DFT results

With N12-SX, we obtain for a neutral As-on-P antisite in In4PAsSb2 [P-4m2] (32-atom cell) a computed largest energy gap near the Fermi level of 0.284 eV and a computed energy gap between occupied and unoccupied states of 0.284 eV.

With HSE, we obtain for La2IrPt3Ga4 [C222] a density of states within about 0.4 eV of the Fermi energy of 0.460 states/eV per atom.

With r²SCAN, we obtain for monoclinic titanium tungsten platinum silicide (TiWPt2Si4) [P2/m, monoclinic] a density of states within about 0.4 eV of the Fermi energy of 0.374 states/eV per atom.

Calculations on the (0 0 1) facet of tetragonal Ir2Ni intermetallic [I4/mmm, tetragonal] (film 10.8 angstroms in thickness) with r²SCAN yield a density of states within about 0.2 eV of the Fermi energy of 1.441 states/eV per atom.

With r²SCAN+rVV10, we obtain for a Mn atom occupying a Fe lattice site in cubic Fe3Ga intermetallic [Pm-3n, cubic] (site fraction 1/24) a substitution energy of 0.2 eV.

With HSE, we obtain for the (1 1 0) facet of orthorhombic V2RhPt3 intermetallic [Pmm2, orthorhombic] (film 6.6 angstroms in thickness) a WF of 5.1 eV.

Calculations on an In atom occupying a Si lattice site (site 1 of 2) in pseudowollastonite-type SrSiO3 (site fraction 1/6) with r²SCAN yield a total spin moment per cell of 1 μ_B and a maximum site-projected spin moment of 0.210 μ_B.

With optB88-vdW, we obtain for a Zr atom occupying a Nb lattice site in trigonal niobium sulfide (NbS) [P3m1, trigonal] (site fraction 1/18) (remark: doubtful: it includes the strain energy of another functional's geometry) a substitution energy of -1.4 eV.

With r²SCAN, we obtain for the (10-11) surface of Ba2Pt2Al [R-3m] (15.0 Å film) a minimum distance between any two atoms of 2.526 Å.

Calculations on a Na atom occupying a Li lattice site in layered LiRhO2 (site fraction 1/13) with HISS yield a computed largest energy gap near the Fermi level of 4.444 eV and a computed energy gap between occupied and unoccupied states of 4.444 eV.

With HSE, we obtain for Ba3CaO4 [Pm-3m] a polycrystalline Poisson's ratio ν (Hill average) of 0.281, a polycrystalline longitudinal sound velocity of 5.066 km s⁻¹, a vt (polycrystal) of 2.796 km s⁻¹ and a ΘD (elastic) of 343.9 K.

With GGA-PBEsol, we obtain for orthorhombic Li6AsBi [Amm2, orthorhombic] a volume of 18 Å³/atom.

With DFT-LDA, we obtain for monoclinic cesium potassium nickel oxide (Cs2K2NiO4) [Cm, monoclinic] (remark: doubtful: it includes the strain energy of another functional's geometry) a mixing enthalpy with respect to C2/m Cs4NiO4 and C2/m K4NiO4 of 27.02 meV/atom.

Calculations on a Bi atom occupying a Se lattice site in tetragonal CuAl2AsSe2 [I-4m2, tetragonal] (site fraction 1/10) with GGA-PBEsol yield a total spin moment per cell of 0.997 μ_B and a maximum site-projected spin moment of 0.159 μ_B.

With HISS, we obtain for TaMn2Si [Fm-3m] a density of states within about 0.2 eV of the Fermi energy of 0.415 states/eV per atom, a spin polarization ratio near the Fermi energy of -100 % and a maximum site-projected spin moment of 0.824 μ_B.

Calculations on a neutral Mn-site vacancy (site 2 of 2) in rhombohedral ruthenium manganese sulfide (RuMn3S6) [R-3, rhombohedral] (calculated in a cell of 30 atoms) with HSE (remark: not the ground state) yield a density of states within about 0.4 eV of the Fermi energy of 0.264 states/eV per atom, a spin polarization ratio near the Fermi energy of 77.17 %, a total spin moment per cell of 26 μ_B and a maximum site-projected spin moment of 3.623 μ_B.

Calculations on an Al atom occupying a B lattice site in tetragonal yttrium rhodium boride (YRh4B4) [P42/nmc, tetragonal] (site fraction 1/16) with HSE yield a substitution energy of -0.4 eV.

With GGA-PBEsol, we obtain for a neutral Zr-site vacancy in a sheet of zirconium fluoride (ZrF4) (calculated in a cell of 40 atoms) a VBM depth below vacuum of 9.5 eV.

With PBEsol+DMFT, we obtain for monoclinic LaRhSn2 intermetallic [P21/m, monoclinic] a largest lasting magnetic moment of any d shell in the paramagnetic regime of 0.049 μ_B, a largest instantaneous d-shell magnetic moment of 1.154 μ_B and a m*/m_band of 1.036.

With GGA-PBEsol, we obtain for monoclinic ordered Sr0.5Ca1.5Si0.25Ge0.75 [Pm, monoclinic] a mixing enthalpy with respect to Pmc21 SrCa3Ge2 and Pmc21 SrCa3Si2 of 0.304 meV/atom.

Calculations on Nb [Fd-3m] with r²SCAN yield a unit-cell edge length a of 7.663 Å, a volumetric mass density of 8.227 g/cm3, a ⟨dNN⟩ of 2.865 Å and an average distance from Nb to its 6 nearest neighbors of 2.865 Å. When Nb (bc cubic, Im-3m) is measured, the density is 8.57 g/cm³ (293 K).

With HSE, we obtain for a neutral Sc-on-Zn antisite in Sc3ZnO [Pm-3m] (40-atom cell) a density of states within about 0.4 eV of the Fermi energy of 0.405 states/eV per atom.

Calculations on monoclinic tin germanide (Sn3Ge4) [C2/m, monoclinic] with PET-MAD-S 1.6 (machine-learned potential) (remark: without LO-TO splitting) yield a top zone-centre optical mode of 259 1/cm.

Calculations on Sc2TaNbO8 [Cm] with DFT-LDA (remark: doubtful: it includes the strain energy of another functional's geometry) yield an enthalpy of formation of -3.5 eV per atom.

Calculations on a neutral Y vacancy in La2YSn [P4/mmm] (32-atom cell, from the pure elements) with r²SCAN yield an energy of formation of 1.0 eV.

Calculations on a neutral Fe-on-Mn antisite defect in tetragonal Ti3MnFe2 intermetallic [P4/mmm, tetragonal] (24 atoms per supercell, pure elements as reference) with MACE-MPA-0 (machine-learned potential) yield an energy of formation of -0.1 eV.

With HSE, we obtain for a Cd atom occupying a Mg lattice site in tetragonal Mg2AuAg intermetallic [P4/mmm, tetragonal] (site fraction 1/16) a substitution energy of 0.4 eV.

With r²SCAN, we obtain for a Zn atom occupying an Al lattice site (site 4 of 6) in monoclinic Ru2NiAgAl6 intermetallic [C2, monoclinic] (site fraction 1/18) a substitution energy of 0.8 eV.

With HSE, we obtain for a Bi atom occupying a Sn lattice site in trigonal Ta6CoSn2 intermetallic [P31m, trigonal] (site fraction 1/6) (remark: doubtful: it includes the strain energy of another functional's geometry) a substitution energy of 1.2 eV.

Calculations on rhombohedral GaSF [R3m, rhombohedral] with HSE06+D3(BJ) yield a computed minimum direct energy gap of 4.608 eV.

Calculations on the (110) surface of MgZrPtAg [F-43m] (7.0 Å film) with HSE12s (remark: doubtful: it includes the strain energy of another functional's geometry) yield a γ_surf of 1.3 J m-2.

With GGA-PBEsol, we obtain for Na substituting for Al in θ-Al2Cu [I4/mcm] (3.12% Na) (remark: doubtful) a density of states within about 0.4 eV of the Fermi energy of 0.361 states/eV per atom.